Compound	Symmetry	Case	Functional	Remark	Result
SrPd2AsGe	I4mm, No. 107	-	PET-MAD-S 1.6 (machine-learned potential)	without LO-TO splitting	top zone-centre optical mode 194 cm-1
InAuO	Cmme, No. 67	-2.25% equibiaxial strain in (001)	PBE	doubtful	d_min(In–first shell) 2.385 Å; longest In bond length in the first coordination shell 2.385 Å